| Compound | Space group | System | Method | Result | experiment |
|---|---|---|---|---|---|
| TiO₂(001) | Pnma, #62 | d_slab = 9.0 Å | Buckingham (force field) | surface energy γ 0.73 J/m^2 | TiO2 (rutile, P42/mnm): mean surface energy = 2.2 J/m² (surface enthalpy) |
| In5GaAs2P4 | P1 | - | AM05 | directionally averaged hole effective mass (harmonic mean) 0.096 m₀ | - |
| SiGe₅C₆(10-10) | P31m, #157 | d_slab = 14.3 Å | HSE | conduction band minimum below the vacuum level 4.13 eV | - |
| LiSbO₃ | R-3, #148 | - | PBE+D3(BJ) | effective mass of electrons 0.44 m₀ | - |